AlAu in R-3m by LDA => average DOS within approximately ±0.2 eV of the Fermi level 0.343 states/eV per atom, Fermi velocity averaged over the Fermi surface 10.71 10⁵ m/s, E − E(Cmmm) -6.52 meV atom⁻¹